First-principles data

aqueous [WO(C4H4O6)(OH)(H2O)] (distorted square pyramidal, doublet, ligand bound by 1 alcohol O and 1 carboxyl O, protonated at alcohol O and carboxyl O; ligand, in any protonation state: L-tartrate) was studied in ωB97M-V/SMD//B3LYP-D4 with no outer waters, where its atomic spin population of tungsten equals 0.95.